Computed values

crystal & symmetry & case & theory & remark & result \\
\hline
YbCoIn₅ & P4/mmm, No. 123 & - & r2SCAN & doubtful: the average over energy may be far from the value at the Fermi level itself, and can even change the other way & D(E) averaged from about 0.4 eV below to about 0.4 eV above EF 1.399 states/eV per atom \\
Hf₂ZrAgN & P4/mmm, No. 123 & neutral Hf antisite on the Zr site, 30-site supercell & vdW-DF2 & - & D(E) averaged from about 0.4 eV below to about 0.4 eV above EF 0.583 states/eV per atom \\
Nb₂Ru & I4/mmm, No. 139 & - & r2SCAN & - & D(E) averaged from about 0.4 eV below to about 0.4 eV above EF 0.834 states/eV per atom \\
Sc₄PS₄ & I4/m, No. 87 & - & r²SCAN+rVV10 & - & D(E) averaged from about 0.4 eV below to about 0.4 eV above EF 0.294 states/eV per atom \\
NpPd₅Al₂ & I4/mmm, No. 139 & Al-site In, doped with 25% indium & MS-PBEl & not the ground state & D(E) averaged from about 0.4 eV below to about 0.4 eV above EF 0.673 states/eV per atom; spin polarisation of the electronic states near the Fermi level 61.72 %; total spin moment per cell 6.762 μ_B; largest local magnetic moment (spin contribution) 3.320 μ_B \\
Ga₄PSb₃ & R3m, No. 160 & Ga-site Sn (site 1 of 4), 1 out of 16 & PBEsol & - & D(E) averaged from about 0.4 eV below to about 0.4 eV above EF 0.147 states/eV per atom \\
Y₄SiSe₃ & I4/mmm, No. 139 & - & r²SCAN+SOC & - & D(E) averaged from about 0.4 eV below to about 0.4 eV above EF 0.328 states/eV per atom \\
V₃Cr₅ & Im3̄m, No. 229 & neutral vanadium antisite on the Cr site (next to 8 Cr), 32-site supercell & OFR2 & - & D(E) averaged from about 0.4 eV below to about 0.4 eV above EF 0.866 states/eV per atom \\
LaPtInGa₂ & P4/nmm, No. 129 & neutral vacancy on the La sublattice, 30-site supercell & HSE06 & - & D(E) averaged from about 0.4 eV below to about 0.4 eV above EF 0.401 states/eV per atom \\
TaW₄S₈Se₂ & P1, No. 1 & Se-site P (site 2 of 2), 1 out of 4 & r²SCAN+D3(BJ) & doubtful: the average over energy may be far from the value at the Fermi level itself, and can even change the other way & D(E) averaged from about 0.4 eV below to about 0.4 eV above EF 0.280 states/eV per atom \\
Ni₂In₃ & P3̄m1, No. 164 & In-site Ca (6-fold site), 1 out of 18 & PBEsol & - & D(E) averaged from about 0.4 eV below to about 0.4 eV above EF 0.354 states/eV per atom \\
quadruple perovskite YFe₄Cu₃O₁₂ & Im3̄, No. 204 & - & PBEsol & - & D(E) averaged from about 0.4 eV below to about 0.4 eV above EF 0.631 states/eV per atom; spin polarisation of the electronic states near the Fermi level -34.33 %; largest local magnetic moment (spin contribution) 1.231 μ_B \\
MgAg₃ZnGa & P2₁/m, No. 11 & neutral Ga antisite on the Zn site, 36-site supercell & PBEsol & - & D(E) averaged from about 0.4 eV below to about 0.4 eV above EF 0.247 states/eV per atom \\
HfWNbC₃ & P3m1, No. 156 & C-site N (next to 3 Hf and 3 W), doped with 8.33% nitrogen & r2SCAN & - & D(E) averaged from about 0.4 eV below to about 0.4 eV above EF 0.308 states/eV per atom \\
ZrPd₆Zn & P4/mmm, No. 123 & neutral vacancy on the Zr sublattice, 32-site supercell & r2SCAN & - & D(E) averaged from about 0.4 eV below to about 0.4 eV above EF 0.739 states/eV per atom \\
Nb & Im-3m & Fe substituting for Nb, 1 in 32 & r2SCAN & - & D(E) averaged from about 0.4 eV below to about 0.4 eV above EF 1.280 states/eV per atom \\